{"compound": "RbFePBr", "space_group": "Cc", "system": "uniaxial strain ε = +2% along [001]", "method": "DFT-LDA", "remark": "doubtful", "N(E) within ~0.2 eV of EF [states/eV per atom]": 0.651}
{"compound": "Mo2N", "space_group": "R-3m", "method": "DFT-LDA", "N(E) within ~0.2 eV of EF [states/eV per atom]": 0.559, "average electron speed at the Fermi level [10⁵ m/s]": 4.223}
{"compound": "PtNi3GeSi3", "space_group": "Pm", "system": "+2.4% [010] uniaxial strain, lateral dimensions fixed", "method": "GGA-PBEsol", "N(E) within ~0.2 eV of EF [states/eV per atom]": 0.307, "strain energy per atom [meV atom⁻¹]": 5.402, "uniaxial stress (+ tensile, − compressive) [GPa]": 5.596}
{"compound": "Cr3Si-type Nb3Sb", "method": "r²SCAN", "remark": "doubtful", "N(E) within ~0.2 eV of EF [states/eV per atom]": 0.414}